First-principles data

When a C dangling bond (backed by three C, a C on a Si site of the top layer) near the interface of SiO2 on the polar faces of 4H-SiC (model 4) (0.9 Å into the 4H-SiC from interface 1, the Si face, (0001), of 4H-SiC against SiO2, total charge +1, reaction: C-H → bare C + H in a nearby bond) is calculated with HSE06 (remark: one path at one site in one model; the bonds that change differ from those named; this method missed its lab check), the energy of the final state relative to the neutral passivated site alone and a hole at the valence edge of 4H-SiC is 1.95 eV.

We ran HSE06 on a Si dangling bond (backed by three C) near the interface of Al2O3 on 4H-SiC(0001) (0.8 Å into the 4H-SiC from interface 1, the Si face, (0001), of 4H-SiC against Al2O3, total charge +1, reaction: Si-H → bare Si + H in a nearby bond) (remark: one path at one site in one model; the end is hardly a minimum; this method missed its lab check) and found that its energy of the final state relative to the neutral passivated site alone and a hole at the valence edge of 4H-SiC is 2.29 eV.